DFT results

When an O atom (neighbours Ga at 1.85 Å (which has 5 O), Ga at 1.86 Å (5 O), Zn at 1.87 Å (4 O)) in amorphous GaZnO_x (Ga/Zn = 2/1) (sample 2, generated by quenching, no defect introduced) is calculated with LAK ΔSCF on r²SCAN geometries (remark: not checked against measurements; a learned potential made the glass), the ΔBE(O 1s) relative to the O mean in the defect-free film is -0.35 eV. When a substitutional magnesium impurity at the zirconium site in monoclinic ZrO2 (q = -2, defect density 1×10²⁰ cm⁻³, RTA at 300 K, without phonon-carrier scattering) is calculated with HSE06 (partly with r²SCAN force constants) + T-matrix and Boltzmann transport (remark: the same calculation in r2SCAN missed its lab check on dopants that give free carriers; the defect's scattering is probably a little low; the host's anharmonic force constants fit less well than usual), the frequency below which phonons contribute 50% of κL is 2.7 THz and the phonon MFP at 50% thermal conductivity accumulation is 27 nm. We ran transition-state theory on r²SCAN+rVV10 with PBEsol's prefactor on a single Cu adatom at an Ta-substituted close-packed step of Cu(100), with every second edge atom replaced by Ta (remark: this method missed its lab check on barriers; the slab's magnetism may be an artefact; the added element's arrangement is assumed) and found that its intralayer hop rate per path on the terrace, 25 °C is 15 s⁻¹, its intralayer hop rate per path on the terrace, 100 °C is 2800 s⁻¹, its intralayer hop rate per path on the terrace, 250 °C is 1.2e+06 s⁻¹ and its intralayer hop rate per path on the terrace, 400 °C is 3.3e+07 s⁻¹. When the aqueous cleavage of the Si-O bond of Si(OH)2(O⁻)-OSiH3 (a cluster model of SiO2 in an alkali) by F⁻ (explicit solvation by 3 further H2O, 1 mol dm⁻³ etchant, by an associative mechanism) is calculated with ωB97M-V/SMD//B3LYP-D4 (remark: this method missed its lab check; the change with temperature is unreliable; continuum solvation is poor at so high a charge), the overall free-energy barrier ΔG‡ (80 °C, largest climb from the reactants or any earlier minimum) is 68.5 kJ/mol and the log₁₀(k_TST/s⁻¹) per bond (80 °C, [etchant] = 1 M) is 2.7. We ran PBEsol on rutile TiO2 with 2 Y for Ti and 2 Cl for O in 8 formula units (lowest arrangement found, stress-free, space group Imma, the ideal rutile cell's axes a ≤ b) (remark: the same calculation in PBEsol on the r2SCAN+rVV10 structure missed its lab check) and found that its optical dielectric constant along the a axis is 6.00, its high-frequency dielectric constant along b is 6.00 and its ε^∞_cc is 6.44. We ran ωB97M-V//ωB97X-D3(BJ) on gaseous B(CF3)Cl (name: chloro(trifluoromethyl)boron) (remark: not checked against measurements) and found that its IE_ad is 8.04 eV. We ran PBE0-D3(BJ)//ωB97X-D3(BJ) on the gas-phase ion-pair formation e⁻ + MnCl(CO)3 → Mn(CO)3⁺ + Cl⁻ + e⁻ (remark: not checked against measurements) and found that its reaction threshold energy from thermochemistry at 0 K is 7.09 eV. When an O atom (bonded to 1 In, 1 Ga and 1 Zn; 3.07 Å from the defect) at an O vacancy (charge +2; the missing O was bonded to 3 In and 1 Zn; nearest metals In at 2.2 Å, In at 2.4 Å, Zn at 2.5 Å, In at 2.5 Å and Zn at 3.1 Å) in amorphous InGaZnO4 is calculated with HSE06 on r²SCAN geometries (remark: such values missed their lab check; a learned potential made the glass), the ¹⁷O quadrupole coupling constant (C_Q) is -5.83 MHz. We ran optB88-vdW//rev-vdW-DF2 on the reaction CH3CCHCH* → CH2CCHCH* + H* on Si-terminated PtSi(011) (axes b < a < c) (remark: the same calculation in rev-vdW-DF2 missed its lab check) and found that its activation energy from the adsorbed reactant is 1.12 eV. When a Zn atom (bonded to 4 O; 4.00 Å from the defect) at an O vacancy holding two H (charge 0; as two H on metals; the missing O was bonded to 2 Ga and 1 Zn; nearest metals Ga at 1.8 Å, Zn at 2.0 Å, Zn at 2.5 Å, Zn at 2.6 Å and Zn at 3.5 Å) in amorphous GaZnO_x (Ga/Zn = 1/2) is calculated with LAK on r²SCAN geometries (remark: such values missed their lab check; a learned potential made the glass; includes a lasting rearrangement of the glass), the ⁶⁷Zn NQCC (C_Q) is 21.8 MHz. When an O atom (bonded to 3 In and 1 Zn; 3.14 Å from the defect) at an O vacancy holding one H (charge +1; as H on metal; the missing O was bonded to 1 In and 2 Zn; nearest metals Zn at 2.0 Å, Zn at 2.2 Å, In at 2.5 Å, Zn at 3.0 Å and In at 3.1 Å) in amorphous In-Ga-Zn oxide (In:Ga:Zn = 2:1:3) is calculated with r2SCAN (remark: such values missed their lab check; a learned potential made the glass), the ¹⁷O quadrupole coupling constant (C_Q) is 2.52 MHz and the EFG tensor asymmetry is 0.21. When Na substitutional at the W site of freestanding single-layer 2H-WSe2 is calculated with rev-vdW-DF2 (remark: such values missed their lab check), the (+1/0) level relative to the valence band maximum is -0.01 eV, the (+1/0) level's depth below the conduction band minimum is 1.61 eV, the (+1/0) charge transition level relative to the vacuum level is -5.32 eV, the (0/-1) level relative to the valence band maximum is 0.81 eV, the (0/-1) level's depth below the conduction band minimum is 0.79 eV and the (0/-1) charge transition level relative to the vacuum level is -4.50 eV.